Simulation summary

crystal	symmetry	system	method	remark	result
gas-phase dissociative ionization e⁻ + PH2(OMe) → PH(OMe) + H⁺ + 2 e⁻	-	-	r²SCAN-D4//ωB97X-D3(BJ)	not checked against measurements	reaction threshold energy from thermochemistry at 0 K 16.75 eV
amorphous 1:3:6 indium-gallium-zinc oxide	-	O atom (bonded to 1 In and 3 Zn; 3.27 Å from the defect) at an O vacancy (charge +2; the missing O was bonded to 1 Ga and 3 Zn; nearest metals Ga at 2.1 Å, Zn at 2.4 Å, Zn at 2.4 Å, Zn at 2.6 Å and Zn at 2.9 Å)	HSE06 on r²SCAN geometries	such values missed their lab check; a learned potential made the glass; includes a lasting rearrangement of the glass	oxygen-17 quadrupolar coupling C_Q 2.08 MHz
the reaction Co(iPr-amd)2* → Co(CH3CH(CH3)NC(CH2)NCH(CH3)CH3)(iPr-amd)* + H* on Si-terminated CoSi2(111) precovered with 5.4 Cl per nm²	-	1.49 nm² cell, iPr-amd: N,N'-diisopropylacetamidinate	RPBE//rev-vdW-DF2	the clean surface was searched harder than the layer; may be bound too weakly, as this method favours another spin; it binds differently on the clean surface	change in transition-state energy from the clean surface, with both energies relative to the gas -0.32 eV
breaking of the Si-O bond in a cluster model of SiO2, Si(OSiH3)3-OSiH3, on reaction with HF2⁻ in the aqueous phase	-	with 3 extra explicit water molecules and 1 M etchant, via an associative route	PBE0-D3(BJ)/SMD//B3LYP-D4	this method missed its lab check	maximum Gibbs energy rise from the reactants or any minimum to a later transition state at 25 °C 64.8 kJ mol⁻¹; log₁₀(k_TST/s⁻¹) per bond (25 °C, [etchant] = 1 M) 1.4
the gas-phase reaction HfCp2Cl2 + SiH(OSiH3)3 → Hf(Si(OSiH3)3)CpCl2 + CpH	-	second reactant: a molecular model of a hydride; surface modeled: silica	PBE0-D3(BJ)//ωB97X-D3(BJ)	not checked against measurements	enthalpy of the singlet transition state relative to the separated reactants at 298 K 214.0 kJ mol⁻¹
the reaction BN(C(CH3)(NCH3))(CH3)* → Me-amd* + B* on Ru(10-11)	-	Me-amd: N,N'-dimethylacetamidinate	rev-vdW-DF2	not checked against measurements	energy change of the surface reaction, each species adsorbed on its own -0.06 eV
bare (100) face of TiN vs. amorphous SiO2 with 4.1 OH per nm²	-	initial uptake of (2,4-dimethylpentadienyl)(ethylcyclopentadienyl)ruthenium after the inhibitor acetic acid (100 Pa; a layer with a one-molecule gap in each cell wherever it stays), P_prec = 10 Pa	transition-state theory on optB88-vdW//r²SCAN+rVV10 (no better than guessing on published processes)	r2SCAN+rVV10 missed its lab check on sticking probabilities; first steps on ideal surfaces, not a film's selectivity; one patch of a glass that a learned potential made; the limits are for a further step that takes 1 s or no time; the slab has a lower form; this approach missed its lab check on selectivity; uptake on SiO2 may be too low; uptake on TiN(100) is rough	lower bound on log10 of the TiN(100):SiO2 uptake-rate ratio at 150 °C -17.8; upper limit of the common logarithm of the ratio of the uptake rate on the (100) surface of TiN to that on SiO2 at 150 °C 9.1
the gas-phase reaction Si(GeH3)(NMe2)3 → Si(NMe2)3 + GeH3	-	-	ωB97M-V//PBE0-D3(BJ)	-	BDE at 298 K 315.0 kJ mol⁻¹; reaction Gibbs energy, Δ_rG, at T = 298 K and p = 1 bar 262 kJ mol⁻¹; reaction Gibbs energy, Δ_rG, at T = 500 K and p = 1 bar 225 kJ mol⁻¹; reaction Gibbs energy, Δ_rG, at T = 700 K and p = 1 bar 189 kJ mol⁻¹
gaseous Ni(CO)2	-	name: dicarbonylnickel	ωB97M-V without VV10//ωB97X-D3(BJ)	-	total dipole moment 1.11 D
Ti2N	P42/mnm	Ge on N's site	r2SCAN	not checked against measurements	solution energy of Ge relative to bulk Ge and N2 6.04 eV
the reaction Al(C2H5)Cl2* → AlCl2* + C2H5* on Al/Co-terminated CoAl(110)	-	-	harmonic transition-state theory on r²SCAN+rVV10//rev-vdW-DF2	the same calculation in rev-vdW-DF2 missed its lab check on barriers; the slab's lower magnetic state isn't used	log10 of the forward rate constant in s⁻¹ at 200 °C 10.2; log10 of the forward rate constant in s⁻¹ at 300 °C 10.5; log10 of the forward rate constant in s⁻¹ at 400 °C 10.7; log10 of the reverse reaction rate per site in s⁻¹ at unit coverages and 300 °C 5.7; base-10 logarithm of the reactive sticking coefficient at 300 °C 0.0
aqueous cleavage of the Si-Si bond of SiH(NH2)2-SiH3 (a cluster model of silicon-rich nitride) by OH⁻	-	with 3 extra explicit water molecules and 1 M etchant, via an associative route	r²SCAN-D4/SMD//B3LYP-D4	this method missed its lab check	maximum Gibbs energy rise from the reactants or any minimum to a later transition state at 25 °C 39.0 kJ mol⁻¹; log₁₀(k_TST/s⁻¹) per bond (25 °C, [etchant] = 1 M) 6.0
bare TiN(100) surface	-	tricarbonyl(trimethylenemethane)ruthenium adsorbed on a full inhibitor layer of butylphosphonic acid (bound by BuPO3H2 → PC4H10O3* + ½ H2; 5.6 per nm²), 1.78 nm² slab cell, gas phase at 10 Pa	transition-state theory on r²SCAN+rVV10	not checked against measurements; its electronic state is in doubt; with estimated vibrations	log10 of the fractional coverage of physisorbed or chemisorbed intact molecules in equilibrium with the gas at 250 °C, not counting reactions -11.0
amorphous InGaZnO4 surface at a coverage of 6.9 OH per nm²	-	C atom (bonded to H and 2 C, and to Ga of the surface) of intact adsorbed InCp, adsorbate coverage of 0.86 per nm²	r²SCAN ΔSCF on r²SCAN+rVV10 geometries	its lab check passed, but had no case like this; one small patch, and a learned potential made the glass; the surface is metastable, as it has a lower form; partly dissociated, with a bond stretched by over 18%	binding energy E_b of the carbon 1s level with respect to the vacuum level of the surface without adsorbates (calibrated to one measured line) 288.61 eV
C-for-Si substitution at the (101) twin interface in MnP-type NiSi	-	areal solute density 1/1.01 nm⁻²	r2SCAN	not checked against measurements; the solute relaxes over 1 Å off that site	ΔE_seg for the lowest-energy segregation site, bulk NiSi substitutional reference (negative = attractive) -0.46 eV
gaseous Sn(SiH3)2	-	name: bis(silyl)tin	binary-encounter-Bethe (BEB) theory on Hartree-Fock orbitals with an ωB97M-V threshold	not checked against measurements	total cross section for ionization by electron impact at 10 eV 0.882 Å²; total cross section for ionization by electron impact at 12 eV 2.10 Å²; total cross section for ionization by electron impact at 15 eV 4.27 Å²; total cross section for ionization by electron impact at 20 eV 7.85 Å²; total cross section for ionization by electron impact at 30 eV 12.1 Å²; total cross section for ionization by electron impact at 50 eV 14.1 Å²